L10 MnGa (space group P4/mmm)
functional: r2SCAN meta-GGA
average volume per atom: 14.1 Å³/atom

ordered Mg0.8Zn0.2O (space group C2/m)
functional: a fit to the RPA's screening (on r2SCAN's bands)
range-separation parameter of the model dielectric function: 1.47 Å⁻¹

Ti4AlN3 MAX phase
functional: r2SCAN meta-GGA
volumetric mass density: 4.81 g/cm3
energy above the convex hull of competing phases: -22 meV atom⁻¹
E_coh per atom: 6.22 eV atom⁻¹
D(EF): 0.15 per eV per atom
experiment: density = 4.7 g/cm³ (413 MAX phase)

ZnMnGa4S8 (space group P-4)
functional: r2SCAN+rVV10
E_form: -0.90 eV atom⁻¹

Hf4ScN4 (space group I4/m)
functional: Ziman's formula (on r2SCAN's electron-phonon coupling, with PBEsol's spin-orbit correction)
r2SCAN phonon-limited temperature coefficient of resistivity α at 300 K with any correction for spin-orbit coupling: 0.437 % per K

Cu2HgSiSe4 (space group Pmn21)
functional: r2SCAN meta-GGA
highest principal lattice thermal conductivity (LTC) at 300 K from an r2SCAN phonon BTE calculation: 1.43 W m⁻¹ K⁻¹

Ca2Li3SbO6 (space group C2/m)
functional: r2SCAN meta-GGA
E_form: -2.40 eV atom⁻¹

Ga2Ag3Ca (space group P6/mmm)
functional: r2SCAN meta-GGA
calculated band gap: 0.00 eV

Nb3ScC4 (space group C2/m)
functional: r2SCAN meta-GGA
volumetric mass density: 6.74 g/cm3
energy above the convex hull of competing phases: -9 meV atom⁻¹
E_coh per atom: 7.46 eV atom⁻¹
D(EF): 0.28 per eV per atom

WSr3N3 (space group P63/m)
functional: r2SCAN meta-GGA
shear modulus μ: 33 GPa
modulus of elasticity: 84 GPa

Au2HgSiTeSe3 (space group Cm)
functional: r2SCAN+rVV10
net magnetization: 0.00 μB/atom

InCo3N (space group Pm-3m)
functional: r2SCAN meta-GGA
E_form: 0.00 eV atom⁻¹

Dy4AsS3 (space group Pm-3m)
functional: r2SCAN meta-GGA
average volume per atom: 21.8 Å³/atom

ZnY2BaO5 (space group I4/mcm)
functional: r2SCAN meta-GGA
static dielectric constant κ: 24.5
experiment: ZnY2BaO5 (Pnma): static permittivity = 15.4 (ceramic, at 10 GHz)

SnCa2O4 (space group Pbam)
functional: HSE06 hybrid DFT
calculated Eg^dir: 4.61 eV
calculated electronic band gap Eg with SOC included: 4.55 eV
volumetric mass density: 4.79 g/cm3
energy above the convex hull of competing phases: -24 meV atom⁻¹
experiment: band gap = 5.05 eV

ZnPd9Sb2 (space group P4/mmm)
functional: r2SCAN meta-GGA
volumetric mass density: 11.20 g/cm3
energy above the convex hull of competing phases: 25 meV atom⁻¹
E_coh per atom: 4.01 eV atom⁻¹
D(EF): 0.273 per eV per atom

ordered CdGeAs1.5P0.5 (space group C2), (101) surface plane
functional: r2SCAN meta-GGA
surface formation energy: 0.62 J/m2

ZnCu2SiSeS3 (space group Pc), temperature: 300
functional: Boltzmann equation in r2SCAN
average lattice thermal conductivity at 300 K from the Boltzmann transport equation with r2SCAN: 5.66 W m⁻¹ K⁻¹
κ_lat along the lowest-conductivity axis (T = 300 K, r²SCAN): 5.39 W m⁻¹ K⁻¹
max/min LTC anisotropy at 300 K (DFT-r2SCAN + BTE): 1.11
mean phonon Γ/ω at 300 K (r2SCAN BTE): 2.86 %
fractional contribution of intermode tunnelling to κph at T = 300 K from the phonon Boltzmann equation in r2SCAN: 2.38 %

ZnBe2Se3 (space group Cmc21)
functional: r2SCAN+rVV10
net magnetization: 0.00 μB/atom

tsumoite (BiTe), (0001) surface plane
functional: r2SCAN+rVV10
surface formation energy: 0.16 J/m2

Al2MnSi (space group P42nm)
functional: r2SCAN with the gap of HSE06, with independent particles
365 nm k value of the film: 2.16
film RI at 365 nm: 4.45

InY3Te2 (space group Immm)
functional: r2SCAN+rVV10
volumetric mass density: 6.02 g/cm3
energy above the convex hull of competing phases: 20 meV atom⁻¹
E_coh per atom: 4.72 eV atom⁻¹
D(EF): 0.22 per eV per atom

Ba4P2O (space group P21/c)
functional: r2SCAN meta-GGA
shear modulus μ: 20 GPa
modulus of elasticity: 52 GPa

Hf3ZrO (space group P-1), (11-1) surface
functional: r2SCAN meta-GGA
work function: 3.35 eV

SnNiTh (space group F-43m)
functional: perturbation theory (r2SCAN)
high-frequency dielectric constant ε∞ used in the AMSET calculation: 25.6

Al5Co6Si (space group Cmmm)
functional: r2SCAN meta-GGA
net magnetization: 0.00 μB/atom

Cd3PI3 (space group Pm)
functional: an optimally tuned hybrid (PBE-based, with a spin-orbit correction)
offset of the lowest direct gap above the band gap, calculated with the optimally tuned hybrid: 0.00 eV

BeTl2GeTe4 (space group I-42m)
functional: HSE06 hybrid DFT
calculated band gap: 0.79 eV

Ti2MnF9 (space group P-3m1)
functional: r2SCAN+U
K0: 87 GPa

La2ZrO5 (space group Pnma), (001) surface
functional: r2SCAN meta-GGA
surface formation energy: 0.96 J/m2

As2TeSe2 (space group C2/m)
functional: r2SCAN meta-GGA
volumetric mass density: 5.24 g/cm3
energy above the convex hull of competing phases: 14 meV atom⁻¹
E_coh per atom: 2.70 eV atom⁻¹

CaAgInSe3 (space group Cm)
functional: r2SCAN+rVV10
volumetric mass density: 4.62 g/cm3
energy above the convex hull of competing phases: 148 meV atom⁻¹
E_coh per atom: 3.65 eV atom⁻¹